Calculated properties

Heusler LuPd2In [Fm-3m], at the r2SCAN equilibrium geometry | r2SCAN + SOC | ballistic conductance per area (across the (001) plane) 0.695 ×10¹⁵ S/m² | ballistic conductance per area (across the (110) plane) 0.739 ×10¹⁵ S/m² | ballistic conductance per area (across the (111) plane) 0.781 ×10¹⁵ S/m²
filled skutterudite LaRu4Sb12, at the r2SCAN equilibrium geometry | DFT (r2SCAN) | ballistic conductance per area (across the (001) plane) 0.196 ×10¹⁵ S/m² | ballistic conductance per area (across the (110) plane) 0.198 ×10¹⁵ S/m² | ballistic conductance per area (across the (111) plane) 0.202 ×10¹⁵ S/m²
Ag2BiO3 [Pnna], r2SCAN-relaxed structure, a < b < c | hybrid DFT (HSE06) (remark: its Fermi surface is small, so slight doping could change this greatly) | ballistic conductance per area (across the (001) plane) 0.0197 ×10¹⁵ S/m² | ballistic conductance per area (across the (100) plane) 0.0229 ×10¹⁵ S/m² | ballistic conductance per area (across the (010) plane) 0.0489 ×10¹⁵ S/m² | ballistic conductance per area (across the (110) plane) 0.0357 ×10¹⁵ S/m² | ballistic conductance per area (across the (101) plane) 0.0243 ×10¹⁵ S/m² | ballistic conductance per area (across the (011) plane) 0.0430 ×10¹⁵ S/m²
La2IrIn8 [P4/mmm], at the r2SCAN equilibrium geometry | DFT (PBEsol) | ballistic conductance per area (across the (001) plane) 0.268 ×10¹⁵ S/m² | ballistic conductance per area (across the (100) plane) 0.466 ×10¹⁵ S/m² | ballistic conductance per area (across the (110) plane) 0.488 ×10¹⁵ S/m² | ballistic conductance per area (across the (101) plane) 0.454 ×10¹⁵ S/m² | ballistic conductance per area (across the (111) plane) 0.475 ×10¹⁵ S/m²
CaIrIn4 [Pmma], relaxed using the r2SCAN functional, b the shortest axis and a the longest | r2SCAN + SOC | ballistic conductance per area (across the (001) plane) 0.201 ×10¹⁵ S/m² | ballistic conductance per area (across the (100) plane) 0.177 ×10¹⁵ S/m² | ballistic conductance per area (across the (010) plane) 0.304 ×10¹⁵ S/m² | ballistic conductance per area (across the (110) plane) 0.286 ×10¹⁵ S/m² | ballistic conductance per area (across the (101) plane) 0.198 ×10¹⁵ S/m² | ballistic conductance per area (across the (011) plane) 0.287 ×10¹⁵ S/m²
L12 ZrPt3 [Pm-3m], at the r2SCAN equilibrium geometry | DFT (r2SCAN) | ballistic conductance per area (across the (001) plane) 0.110 ×10¹⁵ S/m² | ballistic conductance per area (across the (110) plane) 0.121 ×10¹⁵ S/m² | ballistic conductance per area (across the (111) plane) 0.125 ×10¹⁵ S/m²
LaOs2Si2 [I4/mmm], at the r2SCAN equilibrium geometry | DFT (r2SCAN) | ballistic conductance per area (across the (001) plane) 0.622 ×10¹⁵ S/m² | ballistic conductance per area (across the (100) plane) 0.376 ×10¹⁵ S/m² | ballistic conductance per area (across the (110) plane) 0.382 ×10¹⁵ S/m² | ballistic conductance per area (across the (101) plane) 0.425 ×10¹⁵ S/m² | ballistic conductance per area (across the (111) plane) 0.389 ×10¹⁵ S/m²
LuNiAl4 [Cmcm], r2SCAN structure, axes a < c < b | r2SCAN + SOC | ballistic conductance per area (across the (111) plane) 0.535 ×10¹⁵ S/m²
Mo2BC [Cmcm], r2SCAN structure, axes c < a < b | DFT (PBEsol) (remark: the lattice has imaginary phonons at 295 K in one or more functionals) | ballistic conductance per area (across the (001) plane) 0.766 ×10¹⁵ S/m² | ballistic conductance per area (across the (100) plane) 0.786 ×10¹⁵ S/m² | ballistic conductance per area (across the (010) plane) 0.411 ×10¹⁵ S/m² | ballistic conductance per area (across the (110) plane) 0.778 ×10¹⁵ S/m² | ballistic conductance per area (across the (101) plane) 0.762 ×10¹⁵ S/m² | ballistic conductance per area (across the (011) plane) 0.759 ×10¹⁵ S/m²
Nb3Te [Pm-3n], r2SCAN structure | DFT (PBEsol) | ballistic conductance per area (across the (001) plane) 0.635 ×10¹⁵ S/m² | ballistic conductance per area (across the (110) plane) 0.585 ×10¹⁵ S/m² | ballistic conductance per area (across the (111) plane) 0.585 ×10¹⁵ S/m²
ScRhGe [P-62m], at the r2SCAN equilibrium geometry | r2SCAN + SOC | ballistic conductance per area (across the (0001) plane) 0.759 ×10¹⁵ S/m² | ballistic conductance per area (across the (10-10) plane) 0.150 ×10¹⁵ S/m² | ballistic conductance per area (across the (11-20) plane) 0.150 ×10¹⁵ S/m² | ballistic conductance per area (across the (10-11) plane) 0.640 ×10¹⁵ S/m²
YNi2P2 [I4/mmm], r2SCAN structure | LAK | ballistic conductance per area (across the (001) plane) 0.511 ×10¹⁵ S/m² | ballistic conductance per area (across the (100) plane) 0.443 ×10¹⁵ S/m² | ballistic conductance per area (across the (110) plane) 0.434 ×10¹⁵ S/m² | ballistic conductance per area (across the (101) plane) 0.467 ×10¹⁵ S/m² | ballistic conductance per area (across the (111) plane) 0.449 ×10¹⁵ S/m²
Ti6Ge5 [Ibam], geometry optimized at the r²SCAN level, axis convention c < a < b | r2SCAN + SOC | ballistic conductance per area (across the (111) plane) 0.403 ×10¹⁵ S/m²
Y4C5 [Pbam], r2SCAN structure, axes c < a < b | LAK | ballistic conductance per area (across the (111) plane) 0.392 ×10¹⁵ S/m²
pyrite-type RhTe2, at the r2SCAN equilibrium geometry | hybrid DFT (HSE06) | ballistic conductance per area (across the (001) plane) 0.487 ×10¹⁵ S/m² | ballistic conductance per area (across the (110) plane) 0.495 ×10¹⁵ S/m² | ballistic conductance per area (across the (111) plane) 0.482 ×10¹⁵ S/m²
Ta2Si [I4/mcm] | r2SCAN + SOC (remark: not checked against measurements) | ballistic conductance per area (across the (001) plane) 0.358 ×10¹⁵ S/m² | ballistic conductance per area (across the (100) plane) 0.285 ×10¹⁵ S/m² | ballistic conductance per area (across the (110) plane) 0.291 ×10¹⁵ S/m² | ballistic conductance per area (across the (101) plane) 0.333 ×10¹⁵ S/m² | ballistic conductance per area (across the (111) plane) 0.333 ×10¹⁵ S/m² | ballistic conductance per area (mean over all planes) 0.321 ×10¹⁵ S/m²
Li2AuIn [F-43m], at the r2SCAN equilibrium geometry | LAK | ballistic conductance per area (across the (001) plane) 0.776 ×10¹⁵ S/m² | ballistic conductance per area (across the (110) plane) 0.755 ×10¹⁵ S/m² | ballistic conductance per area (across the (111) plane) 0.771 ×10¹⁵ S/m²
TaNi3 [Pmmn], r2SCAN structure, axes a < c < b | hybrid DFT (HSE06) | ballistic conductance per area (across the (111) plane) 0.533 ×10¹⁵ S/m²
NbRhSi [Pnma], r²SCAN meta-GGA geometry, axes labelled c, a, b from longest to shortest | hybrid DFT (HSE06) | ballistic conductance per area (across the (111) plane) 0.146 ×10¹⁵ S/m²
Sc2Os5B4 [Pbam], geometry optimized at the r²SCAN level, axis convention c < a < b | r2SCAN + SOC | ballistic conductance per area (across the (001) plane) 0.145 ×10¹⁵ S/m² | ballistic conductance per area (across the (100) plane) 0.0966 ×10¹⁵ S/m² | ballistic conductance per area (across the (010) plane) 0.160 ×10¹⁵ S/m² | ballistic conductance per area (across the (110) plane) 0.128 ×10¹⁵ S/m² | ballistic conductance per area (across the (101) plane) 0.140 ×10¹⁵ S/m² | ballistic conductance per area (across the (011) plane) 0.148 ×10¹⁵ S/m²
CaAg2 [Imma], r2SCAN-relaxed structure, a < b < c | DFT (r2SCAN) | ballistic conductance per area (across the (001) plane) 0.478 ×10¹⁵ S/m² | ballistic conductance per area (across the (100) plane) 0.547 ×10¹⁵ S/m² | ballistic conductance per area (across the (010) plane) 0.414 ×10¹⁵ S/m² | ballistic conductance per area (across the (110) plane) 0.542 ×10¹⁵ S/m² | ballistic conductance per area (across the (101) plane) 0.541 ×10¹⁵ S/m² | ballistic conductance per area (across the (011) plane) 0.444 ×10¹⁵ S/m²
La3Pd4Zn4 [Immm], r2SCAN-relaxed structure, a < b < c | LAK | ballistic conductance per area (across the (001) plane) 0.308 ×10¹⁵ S/m² | ballistic conductance per area (across the (100) plane) 0.495 ×10¹⁵ S/m² | ballistic conductance per area (across the (010) plane) 0.386 ×10¹⁵ S/m² | ballistic conductance per area (across the (110) plane) 0.490 ×10¹⁵ S/m² | ballistic conductance per area (across the (101) plane) 0.489 ×10¹⁵ S/m² | ballistic conductance per area (across the (011) plane) 0.371 ×10¹⁵ S/m²
RhBe [Pm-3m] | hybrid DFT (HSE06) (remark: not checked against measurements) | ballistic conductance per area (across the (001) plane) 1.19 ×10¹⁵ S/m² | ballistic conductance per area (across the (110) plane) 1.20 ×10¹⁵ S/m² | ballistic conductance per area (across the (111) plane) 1.21 ×10¹⁵ S/m² | ballistic conductance per area (mean over all planes) 1.20 ×10¹⁵ S/m²
L12 ZrIr3 [Pm-3m], at the r2SCAN equilibrium geometry | hybrid DFT (HSE06) | ballistic conductance per area (across the (001) plane) 0.796 ×10¹⁵ S/m² | ballistic conductance per area (across the (110) plane) 0.784 ×10¹⁵ S/m² | ballistic conductance per area (across the (111) plane) 0.808 ×10¹⁵ S/m²